Simulation summary

Ba$_2$Ag(PO$_4$)$_2$ [No. 12] | r2SCAN meta-GGA | highest phonon frequency 1135 cm-1 | highest longitudinal phonon frequency at gamma 1125 cm-1 | mean phonon frequency 416 cm-1 | Debye temperature of the mean phonon frequency 797 K | widest phonon gap 297 cm-1 | zero point energy 77.3 meV/atom